{"compound": "IrBiO4", "space_group": "P21/c, monoclinic", "system": "(001) face, 11.0 Å thin film", "method": "DFT (PBEsol)", "theoretical band gap [eV]": 0.00}
{"compound": "Ag2CdHg3Al2S8", "space_group": "C2", "method": "HSE06 hybrid DFT", "theoretical band gap [eV]": 1.55}
{"compound": "MgZrRh", "space_group": "Pnma, orthorhombic", "system": "(001) face, 12.2 Å thin film", "method": "r2SCAN+rVV10", "theoretical band gap [eV]": 0.00}
{"compound": "HfVGa", "system": "(100)-oriented slab, approximately 9 Å thick, indexed in the ordered unit cell, with In on the outermost Ga sites", "method": "HSE12s", "theoretical band gap [eV]": 0.00}
{"compound": "CaCu3Si4O12", "space_group": "Im-3, cubic", "method": "HSE06 hybrid DFT", "theoretical band gap [eV]": 4.18}
{"compound": "SrMgPd", "system": "(100)-oriented slab, slab thickness of about 8 Å", "method": "DFT (PBEsol)", "theoretical band gap [eV]": 0.00}
{"compound": "CaHfV2O8", "space_group": "I-4m2, tetragonal", "system": "(100) face, 10.5 Å thin film", "method": "PBEsol+U", "theoretical band gap [eV]": 2.78}
{"compound": "SrIn2Bi", "space_group": "Pmmn", "system": "(001) surface, 15.2 Å film", "method": "HSE06 hybrid DFT", "theoretical band gap [eV]": 0.00}